* vanadium aluminum carbide in P6_3/mmc, C-site Sb (Sb_C): r²SCAN atomic magnetic moment of antimony 0 μB, trace of the relaxation volume tensor 25.2 Å^3, shortest Sb-V interatomic distance 2.37 Å, shortest Sb-C interatomic distance 2.92 Å